Simulation summary

SrLaTiO4 (I4mm) by SCAN => crystal density 5.88 g cm⁻³, density of states at the Fermi level 0.24 per eV per atom